Calculated properties

orthorhombic Mg1 P1 S4 Tl1 (space group I222) by r²SCAN+rVV10 → energy of formation -0.76 eV per atom
tetragonal chromous sulfide (CrS) (space group P4$_{2}$/mmc) by r²SCAN+rVV10 → largest atomic moment 3.28 μB, magnetisation 0.00 T, lead of parallel spins over the best other order -33.1 meV per magnetic atom [experiment: CrS (monoclinic, C2/c): ordered moment = 3.4 μB (for Cr, neutron diffraction)]
trigonal Co4 Cu1 Y1 (space group P$\bar{3}$m1) by r²SCAN → volume 13.8 Å³ per atom
orthorhombic scandium monogermanide (ScGe) (space group Cmcm) by r²SCAN → energy of formation -0.90 eV per atom
tetragonal Hg3 Na5 (space group I4/mcm) by GGA-PBE → volume 28.6 Å³ per atom
orthorhombic Ba2 O14 Sr2 Zr5 (space group Cmmm) by r²SCAN → volume 14.4 Å³ per atom
tetragonal Fe2 I5 Sr4 Te4 (space group I4/m) by r²SCAN+rVV10 → energy of formation -1.34 eV per atom
tetragonal C1 Mn3 Ta3 (space group P4mm) by r²SCAN → volume 14.3 Å³ per atom
orthorhombic As1 Au1 Na2 (space group Cmcm) by r²SCAN → energy given off on taking up O2 5.89 eV per molecule, mass that the first step takes up as O2 7.5 %
tetragonal Ba1 N1 Na1 (space group P4/nmm) by r²SCAN → net moment 0.00 μB per atom
Nb2PbC (space group P-3m1) by r²SCAN → computed band gap 0.00 eV
rhombohedral Pt3 Rb2 Se4 (space group R$\bar{3}$m) by r²SCAN+rVV10 → net moment 0.00 μB per atom
orthorhombic As2 Cs2 Pd1 (space group Cmcm) by HSE → computed band gap 1.46 eV
KCaAs (space group P-6m2) by r²SCAN+rVV10 → net moment 0.00 μB per atom
orthorhombic Cs1 S6 Ta1 U1 (space group Cmme) by r²SCAN → energy of formation -1.14 eV per atom
full-Heusler Ba$_{2}$HgSn by GGA-PBE → density 6.47 g/cm³, energy above competing phases -24 meV/atom, cohesive energy 2.43 eV/atom